DFT results

DFT (r2SCAN) predicts that Sc2GaAl2N5 (I-4m2) (remark: without LO-TO splitting) has a highest zone-center phonon of 770 cm-1. PET-OMat-S (machine-learned potential) predicts that rhombohedral W₂N (R3̄m) (8 GPa) (remark: without LO-TO splitting) has a highest zone-center phonon of 641 cm-1. MACE-MPA-0 (machine-learned potential) gives rhombohedral ordered PbS₀.₂₅Se₀.₇₅ (R3m) (remark: without LO-TO splitting) a highest zone-center phonon of 205 cm-1. DFT (r2SCAN) predicts that trigonal K₂LiIrBr₆ (P3̄m1) (remark: without LO-TO splitting) has a highest zone-center phonon of 271 cm-1. DFT (r2SCAN) gives trigonal CdAgCl₃ (P3̄1m) (fixed MgAgCl₃ cell) (remark: without LO-TO splitting) a highest zone-center phonon of 264 cm-1. hybrid DFT (HSE06) gives rhombohedral V₃Mo₂ (R3̄m) (remark: without LO-TO splitting) a highest zone-center phonon of 283 cm-1. DFT (r2SCAN) gives trigonal Cd₃MgSTe₃ (P3m1) (remark: without LO-TO splitting) a highest zone-center phonon of 282 cm-1. DFT (r2SCAN) predicts that trigonal Al₆As₅Sb (P3m1) (under biaxial strain of -3% in the (0001) plane) (remark: without LO-TO splitting) has a highest zone-center phonon of 408 cm-1. DFT (r2SCAN) gives LiScSTe (Cc) (remark: without LO-TO splitting) a highest zone-center phonon of 348 cm-1. PET-OMAD-S (machine-learned potential) predicts that orthorhombic Rb₄AuBr₃ (Cmmm) (remark: without LO-TO splitting) has a highest zone-center phonon of 91 cm-1. DFT-PBEsol predicts that monoclinic TiAlTa₂C₄ (P2/m) (remark: without LO-TO splitting) has a highest zone-center phonon of 750 cm-1. DFT-PBEsol gives orthorhombic NiCu₂Al₃ (Cmmm) (remark: without LO-TO splitting) a highest zone-center phonon of 332 cm-1.